Compound; Space group; System; Method; Remark; Result
ScAl7N8; Cm; Ir on Sc's site, an ordered alloy; r2SCAN with HSE06 band edges; "a charge may not be stable; the carriers may be the host's own"; max. stable charge state q 3 e
Pt at an Mo site in a-Mo2C; -; mean over sites; r2SCAN meta-GGA; a learned potential made the glass; "net atomic charge of Pt from Bader analysis -0.89 e; V_Bader(Pt) 18.1 Å3; magnetic moment of the platinum atom, m(Pt) 0 μ_B; shortest interatomic distance from Pt 2.23 Å"